Computed values

HSE06 with spin–orbit coupling predicts that electrons in CsBaPS4 (Pnma) has a highest power factor over relaxation time (300 K) of 3.4 ×10¹⁰ W/(m K² s), a highest power factor over relaxation time (600 K) of 8.9 ×10¹⁰ W/(m K² s) and a highest power factor over relaxation time (900 K) of 15 ×10¹⁰ W/(m K² s).
HSE06 with spin–orbit coupling predicts that conduction electrons in ordered W0.5Mo0.5S2 (Amm2, #38) has a highest power factor over relaxation time (300 K) of 22 ×10¹⁰ W/(m K² s), a highest power factor over relaxation time (600 K) of 55 ×10¹⁰ W/(m K² s) and a highest power factor over relaxation time (900 K) of 84 ×10¹⁰ W/(m K² s).
r2SCAN with spin–orbit coupling predicts that p-type conduction in Ba2ZnBiSb (Cmc21, #36) (remark: The undoped crystal's own electrons and holes change the coefficient by 10 μV/K or more up to 10¹⁸ per cm³ at 300 K, up to 10¹⁹ at 600 K and up to 10¹⁹ at 900 K, and the second set's often at heavier doping and lower temperature too. Those values, of which some even have their sign reversed, hang on the gap, and on giving electrons and holes the same relaxation time. r2SCAN usually makes a gap too narrow. HSE06 gives these bands a gap of 0.25 eV) has a highest power factor over relaxation time (with a coefficient of at least 100 microvolt per K, 300 K) of 2.7 ×10¹⁰ W/(m K² s).
HSE06 with spin–orbit coupling gives p-type conduction in SrY2O4 (Cmcm, #63) a highest power factor over relaxation time (300 K) of 14 ×10¹⁰ W/(m K² s), a highest power factor over relaxation time (600 K) of 27 ×10¹⁰ W/(m K² s) and a highest power factor over relaxation time (900 K) of 35 ×10¹⁰ W/(m K² s).
HSE06 with spin–orbit coupling gives conduction electrons in Y2Cu2O2SeS (P4mm, #99) a highest power factor over relaxation time (300 K) of 2.4 ×10¹⁰ W/(m K² s), a highest power factor over relaxation time (600 K) of 9.9 ×10¹⁰ W/(m K² s) and a highest power factor over relaxation time (900 K) of 26 ×10¹⁰ W/(m K² s).
HSE06 with spin–orbit coupling predicts that p-type conduction in Na2BeF4 (P21/c, #14) (remark: The holes are so heavy that they may hop rather than move in bands, which the calculation assumes) has a highest power factor over relaxation time (300 K) of 3.8 ×10¹⁰ W/(m K² s), a highest power factor over relaxation time (600 K) of 4.3 ×10¹⁰ W/(m K² s) and a highest power factor over relaxation time (900 K) of 4.2 ×10¹⁰ W/(m K² s).
r2SCAN with spin–orbit coupling gives conduction electrons in Ba2CaIn2O6 (I4/mmm, #139) a highest power factor over relaxation time (300 K) of 2.7 ×10¹⁰ W/(m K² s), a highest power factor over relaxation time (600 K) of 7.9 ×10¹⁰ W/(m K² s) and a highest power factor over relaxation time (900 K) of 14 ×10¹⁰ W/(m K² s).
HSE06 with spin–orbit coupling gives conduction electrons in BaMg4Si3 (P4/mmm, #123) a highest power factor over relaxation time (300 K) of 2.5 ×10¹⁰ W/(m K² s), a highest power factor over relaxation time (600 K) of 10 ×10¹⁰ W/(m K² s) and a highest power factor over relaxation time (900 K) of 21 ×10¹⁰ W/(m K² s).